Calculations on the recoil ejection of OH from the surface of rearranged form of amorphous InGaZnO4 with OH (COM kick to OH along the outward normal, E_recoil = 5.413 eV, 1 O-Ga bond to slab, group's O at depth 1.33 Å from topmost atom, A_cell = 1.16 nm², T = 0 K, one run) with r²SCAN molecular dynamics (remark: a learned potential made the glass) yield a rise of the OH (at 7.06 fs) of 0.54 Å, a rise of the OH (at 15.08 fs) of 1.06 Å, a rise of the OH (at 24.05 fs) of 1.53 Å, a rise of the OH (at 36.05 fs) of 2.02 Å, a rise of the OH (at 51.05 fs) of 2.52 Å and a rise of the OH (at 69.05 fs) of 3.00 Å.